First-principles data

Calculations on CrSnTaO6 (space group P-31c) with r2SCAN+U yield a mean local plus induced spin moment per Cr atom of 3 Bohr magnetons.
Calculations on FeTc<sub>2</sub>O<sub>8</sub> (space group C2/m, #12) with DFT (r2SCAN) yield a mean local plus induced spin moment per Fe atom of 3.98 Bohr magnetons.
With r2SCAN+U, we obtain for NiAl<sub>2</sub>TeO<sub>6</sub> (space group C2/c, #15) a mean local plus induced spin moment per Ni atom of 2 Bohr magnetons.
Calculations on Ca<sub>2</sub>LaMoO<sub>6</sub> (space group P-1, #2) with r2SCAN+U yield a mean local plus induced spin moment per Mo atom of 1 Bohr magnetons.